Simulation summary

| Compound | System | Theory | Remark | Result |
|---|---|---|---|---|
| a Si dangling bond (backed by two N and one O) near the interface of Si4O5N2 on Si(001) | 1.9 Å into the amorphous Si4O5N2 from interface 1, total charge 0, reaction: Si• + H2O → Si-OH + H | r2SCAN+rVV10 | one path at one site in one model; an end point may not be fully relaxed; more than one step, with one saddle converged; not checked against measurements | transition-state energy relative to the isolated neutral dangling bond and gas-phase H₂O -0.11 eV |
| freestanding (111)-oriented monoclinic HfO₂ (P21/c) thin film with a thickness of 5 cation layers | at -3% biaxial strain, bare | one-shot HSE06 on r2SCAN+rVV10 orbitals and geometries | not checked against measurements | surface energy (mean of both faces, relative to the equally strained crystal) 1.2 J m-2; E_rel (ref. bulk m-phase, P21/c, at zero strain) 430.8 meV per cation; parent-crystal energy at the film's strain, referenced to the bulk monoclinic P21/c phase at zero strain 84.3 meV per cation |